r2SCAN meta-GGA predicts that Ni₂Pd₃Pt₃ (Immm) has a Ni 3d projected DOS at the Fermi level (states/eV per Ni atom) of 0.88, a Pd 4d projected DOS at the Fermi level (states/eV per Pd atom) of 0.58 and a Pt 5d projected DOS at the Fermi level (states/eV per Pt atom) of 0.67.
r2SCAN meta-GGA predicts that Se₆Ta₃Ti (P6₃22) has a Ti 3d projected DOS at the Fermi level (states/eV per Ti atom) of 0.99, a Ta 5d projected DOS at the Fermi level (states/eV per Ta atom) of 0.12 and a Se 4p projected DOS at the Fermi level (states/eV per Se atom) of 0.018.
r2SCAN meta-GGA gives Sc2Ni2Au (P4/mbm) a Sc 3d projected DOS at the Fermi level (states/eV per Sc atom) of 0.85, a Ni 3d projected DOS at the Fermi level (states/eV per Ni atom) of 0.39 and an Au 5d projected DOS at the Fermi level (states/eV per Au atom) of 0.069.
r2SCAN meta-GGA gives Ni₆SiTe₂ (I4mm) a Ni 3d projected DOS at the Fermi level (states/eV per Ni atom) of 0.58, a Si 3p projected DOS at the Fermi level (states/eV per Si atom) of 0.28, a Te 5s projected DOS at the Fermi level (states/eV per Te atom) of 0.021 and a Te 5p projected DOS at the Fermi level (states/eV per Te atom) of 0.41.
r2SCAN meta-GGA predicts that Ca2Rh2Sn (C2/c) has a Ca 3d projected DOS at the Fermi level (states/eV per Ca atom) of 0.15, a Rh 4d projected DOS at the Fermi level (states/eV per Rh atom) of 0.48, a Sn 5s projected DOS at the Fermi level (states/eV per Sn atom) of 0.044 and a Sn 5p projected DOS at the Fermi level (states/eV per Sn atom) of 0.48.
r2SCAN meta-GGA gives SrLaPt2Ga2 (P-3m1) a Sr 4d projected DOS at the Fermi level (states/eV per Sr atom) of 0.41, a La 5d projected DOS at the Fermi level (states/eV per La atom) of 0.66, a La 4f projected DOS at the Fermi level (states/eV per La atom) of 0.099, a Pt 5d projected DOS at the Fermi level (states/eV per Pt atom) of 0.25, a Ga 4s projected DOS at the Fermi level (states/eV per Ga atom) of 0.043 and a Ga 4p projected DOS at the Fermi level (states/eV per Ga atom) of 0.71.
r2SCAN meta-GGA gives Al₄Au₈Ca (I4/mmm) a Ca 3d projected DOS at the Fermi level (states/eV per Ca atom) of 0.33, an Au 5d projected DOS at the Fermi level (states/eV per Au atom) of 0.085 and an Al 3p projected DOS at the Fermi level (states/eV per Al atom) of 0.31.
r2SCAN meta-GGA predicts that Ga₄HfSc (Immm) has a Sc 3d projected DOS at the Fermi level (states/eV per Sc atom) of 0.49, a Hf 5d projected DOS at the Fermi level (states/eV per Hf atom) of 0.44, a Ga 4s projected DOS at the Fermi level (states/eV per Ga atom) of 0.038 and a Ga 4p projected DOS at the Fermi level (states/eV per Ga atom) of 0.12.